First-principles data

crystal & symmetry & system & theory & remark & result \\
\hline
amorphous oxide with a metal composition of In:Ga:Zn = 1:3:2 & - & O atom (neighbours Zn at 1.93 Å (which has 4 O), Zn at 2.05 Å (4 O), In at 2.07 Å (4 O), Zn at 2.39 Å (5 O); 2.74 Å from the defect) at interstitial H (charge 0; as H on metal; nearest metals In at 2.2 Å, Ga at 2.7 Å, Ga at 2.9 Å, Zn at 3.0 Å and Zn at 3.0 Å) & HSE06 on r²SCAN geometries & a learned potential made the glass; this form is never the stable one in HSE06 & local s spin magnetization inside the PAW sphere 0.001 electrons; p-electron spin moment of the atom within its PAW sphere 0.062 electrons \\
CH$_{2}$N(CH)CHC on Ni-terminated δ-Ni$_{2}$Si(100), axes b < a < c & - & - & rev-vdW-DF2 & - & net charge of the adsorbed species by Bader analysis -1.30 e; adsorbate-induced work function change, one adsorbate per 1.05 nm² -0.39 eV; highest-frequency harmonic mode of the adsorbate 3054 cm⁻¹ \\
a free-standing (-111) film of 8 cation layers cut from monoclinic (P21/c) ZrO2 & - & with 4 H2O taken up on each face per 44 Å² cell & PBEsol on r²SCAN+rVV10 geometries & not checked against measurements & E$_{rel}$ w.r.t. monoclinic P21/c bulk and H$_{2}$O(g) at 0 K -86.9 meV per cation \\
bare Ru(0001) slab & - & reaction Ru(EtCp)(NC4H4) → C11H12NRu* + H* (by C-H scission; Ru(EtCp)(NC4H4) = (ethylcyclopentadienyl)(pyrrolyl)ruthenium) at a full inhibitor layer of butanethiol (bound by BuSH → C4H9S* + ½ H2; 5.7 per nm²), less one molecule per cell,, 1.57 nm² cell, gas at 10 Pa & transition-state theory on rev-vdW-DF2//r²SCAN+rVV10 & not checked against measurements; an unconfirmed saddle; assumes that the H is carried off; with estimated vibrations & base-10 logarithm of the per-site net rate in s⁻¹ at 150 °C, assuming no competing reactions -10.3; base-10 logarithm of the per-site net rate in s⁻¹ at 250 °C, assuming no competing reactions -8.6; base-10 logarithm of the per-site net rate in s⁻¹ at 350 °C, assuming no competing reactions -7.5 \\
bare Co(0001) & - & C atom (in C3H7ClSi; bonded to 2 H, C and Si) of reacted Si(nPr)Cl3 (split into C3H7ClSi (on Co) and 2 × Cl (on Co)), coverage 1.19 per nm² & RPBE ΔSCF on r²SCAN+rVV10 geometries & not checked against measurements; other products may be lower & core-level C 1s binding-energy shift (relative to C bonded to 2 H, C and Si in gaseous Si(nPr)Cl3, after adding the adsorbate-free surface's work function) -1.86 eV \\
bare Cu(111) slab & - & reaction Ru(EtCp)2 → C14H17Ru* + H* (by C-H scission; Ru(EtCp)2 = bis(ethylcyclopentadienyl)ruthenium) at a full inhibitor layer of butylphosphonic acid (bound by BuPO3H2 → PC4H10O3* + ½ H2; 5.4 per nm²), 1.48 nm² cell & r²SCAN+rVV10 & not checked against measurements; a surface atom is drawn up, over an unknown barrier; from a constrained structure, not a true saddle & E$_{TS}$ relative to the separated reactants 3.35 eV; reaction barrier from the adsorbed state 3.95 eV; shift of the transition-state energy by the inhibitor, inhibited less uninhibited surface, each at its best site 3.39 eV \\
α-cristobalite SiO$_{2}$(101) surface with 4.9 single silanols/nm² & - & etch step (*O)SiF3 + CF4(g) → *OCF3 + SiF4(g) (CF4 breaking the last Si-O back bond; once the site has reacted with 2 HF), 1.63 nm² cell & r²SCAN+rVV10 & - & bond length d_O–C in the product for the bond formed in the reaction 1.33 Å \\
substitutional W–Te vacancy complex, with W at the Mo site, in freestanding monolayer 2H-MoTe$_{2}$ & - & - & r²SCAN+rVV10 & such values missed their lab check & (0/-) acceptor level above the valence band 0.99 eV; (0/-) acceptor level below the conduction band 0.19 eV; defect level ε(0/-1) with respect to the vacuum level -4.09 eV \\
CNC(CH3)NC adsorbed on Co/Si-terminated CoSi(100) & - & - & rev-vdW-DF2 & - & shortest adsorbate-to-substrate C–Co bond distance 1.74 Å; length of the longest C-N bond within the adsorbed species 1.34 Å; intramolecular C–C bond length of the adsorbed species 1.49 Å; r(C–H) within the adsorbate 1.10 Å \\
silicon (100)-(2×1) surface, dimer dangling bonds each saturated by one H & - & reaction Si-H* + InMe3 → Si-InMe2* + CH4 (ligand exchange on a hydrogen-ended surface), 1.18 nm² cell & ωB97M-V//r²SCAN+rVV10 & not checked against measurements & energy barrier measured from the adsorbed state 1.37 eV; E$_{TS}$ relative to separated reactants 0.84 eV; activation energy of the reverse reaction starting from the adsorbed products 2.23 eV; maximum uphill energy along the full pathway through desorption, from any state to any later one 1.37 eV \\
pair of neutral Cl and Rb atoms in vacuum & - & lowest electronic state found, relative to the separate atoms & scalar-relativistic CCSD(T) & not checked against measurements & interaction energy at a separation of 0.4 Å 2299.9 eV; interaction energy at a separation of 0.45 Å 1683.7 eV; interaction energy at a separation of 0.5 Å 1225.8 eV; interaction energy at a separation of 0.6 Å 697.1 eV; interaction energy at a separation of 0.7 Å 435.5 eV; interaction energy at a separation of 0.8 Å 287.5 eV \\
O interstitial in amorphous InGaZnO$_{4}$ (cooling rate 270 K/ps) & - & - & r²SCAN & a learned potential made the glass; not checked against measurements, and a related check on crystals missed & std. dev. of the charge-state transition level ε(0/-2) over sites 0.13 eV; standard deviation over sites of the (0/-2) transition level above the valence band maximum 0.17 eV \\
near-interface C dangling bond with three Si back-bonds at SiO$_{2}$ on both polar faces of 4H-SiC, in model 4 & - & 0.8 Å into the 4H-SiC from interface 2, the C face, (000-1), of 4H-SiC against SiO2, total charge 0, reaction: C• + H2 → C-H + H & HSE06 & one path at one site in one model; the products have a lower arrangement; this method missed its lab check & back-reaction barrier, E$_{b}$,rev 0.21 eV; reaction energy (negative = exothermic) -0.10 eV \\
the gas-phase dissociative ionization e⁻ + H2CS → HCS⁺ + H + 2 e⁻ & - & - & CCSD(T)//ωB97X-D3(BJ) & not checked against measurements & minimum energy thermochemically required for the reaction at 0 K 11.47 eV \\
Hf6NiSb2 & P-62m & r2SCAN structure & r²SCAN + spin-orbit coupling + Boltzmann transport with a constant mean free path & the same calculation in r2SCAN missed its lab check; so anisotropic that a polycrystal's value can lie far from the mean & Hall carrier density at 295 K from the absolute value of the average Hall coefficient 0.268 ×10²² cm⁻³ \\
isolated W atom on suspended defect-free single-layer 2H-WSe$_{2}$, strained 4% biaxially in tension & - & - & RPBE on r²SCAN+rVV10 geometries & not checked against measurements; the top is a crossing of two electronic states; a trap on the path costs more to leave; assumes that the spin changes freely & cross-layer diffusion barrier starting at the landing site 0.22 eV \\
clean GaN(0001)-2×2 with Ga adatoms & - & gain peak (mostly the antisymmetric stretch of H bonded to two Ga) in the infrared difference spectrum (after less before, reacting groups only, field normal to the surface, 20 cm-1 line width) of the step H2(g) → H* + H* (at an adatom and the nearest rest atom (bare Ga and bare Ga)), 1.0 nm² cell & r²SCAN+rVV10 & not checked against measurements; the product may have lower forms & IR intensity gain per cell, expressed as a single line of equal peak height 11 km/mol \\
freestanding HfO$_{2}$ membrane with (001) faces and 6 cation layers, derived from the tetragonal P42/nmc polymorph & - & indexed on a 3.6 × 3.6 × 5.2 Å cell, at +1.5% biaxial strain, bare & r²SCAN on r²SCAN+rVV10 geometries & not checked against measurements & relative energy of the identically strained bulk counterpart (unstrained monoclinic P21/c bulk taken as zero) 168.6 meV per cation \\
CH3CH(CH3)NCHCHNC(CH2)CH3 adsorbed on Al/Co-terminated CoAl(110) & - & - & optB88-vdW//rev-vdW-DF2 & the same calculation in rev-vdW-DF2 missed its lab check & surface binding energy of the adsorbate, E$_{b}$ (negative if bound) -3.77 eV; ΔE$_{form}$ with CH$_{4}$, NH$_{3}$ and H$_{2}$ gases as the energy reference 5.71 eV \\
V_O in a-In-Ga-Zn-O (In:Ga:Zn = 1:1:2) & - & mean over samples, Fermi level at the conduction band minimum, against ½O2 & HSE06 (relaxed in HSE06) & a learned potential made the glass; not checked against measurements & E$_{f}$ + E$_{m}$ (lowest formation energy, long-range migration barrier), q = +2 3.79 eV \\
(0001) surface of wurtzite CoO bearing 5.7 bridging OH groups per square nanometre, representing cobalt native oxide & - & reaction MoCl5 → MoCl4* + Cl* at a full inhibitor layer of acetylacetone (enol) (bound by Hacac + OH* → C5H7O2* + H2O; 2.8 per nm²), less one molecule per cell,, 1.40 nm² cell & HSE06-D3(BJ)//r²SCAN+rVV10 & not checked against measurements & E$_{TS}$ relative to the separated reactants -3.77 eV; shift of the transition-state energy by the inhibitor, inhibited less uninhibited surface, each at its best site 0.46 eV \\
Mo(110) (clean surface) & - & C atom (bonded to 3 H and C; one of 2 alike) of intact adsorbed AlMe2(OiPr), coverage 0.89 per nm² & RPBE ΔSCF on r²SCAN+rVV10 geometries & not checked against measurements; at best metastable, as a reacted form is lower & core-level C 1s binding-energy shift (relative to C bonded to 3 H and C in gaseous AlMe2(OiPr), after adding the adsorbate-free surface's work function) -0.88 eV \\
aqueous conversion of [RuO2F(OH)(H2O)] (trigonal bipyramidal, triplet) to [RuO2F(OH)(H2O)] (trigonal bipyramidal, singlet) & - & - & PBE0-D3(BJ)/SMD//B3LYP-D4 with no outer waters & not checked against measurements & standard Gibbs energy difference (products − reactants) at 25 °C 11.0 kJ mol⁻¹ \\
(2×1) Si$_{0.5}$Ge$_{0.5}$(100) with one chlorine atom chemisorbed on each atom of the surface dimers & - & etch step (*Ge)(*Si)(*SiCl)GeCl + HCl(g) → (*Si)(*SiCl)GeCl2 + *GeH (HCl breaking the Ge-Ge back bond), at the Ge that starts bonded to Cl at 2.16, Si at 2.40, Si at 2.47 and Ge at 2.44 Å, whose 2.44 Å bond breaks, 1.22 nm² cell & HSE06-D3(BJ)//r²SCAN+rVV10 with a ωB97M-V cluster correction & not checked against measurements; one random arrangement of the alloy & ΔE$_{ads}$ prior to reaction (< 0 when bound) -0.15 eV; energy of the product state with respect to the non-interacting reactants 0.60 eV \\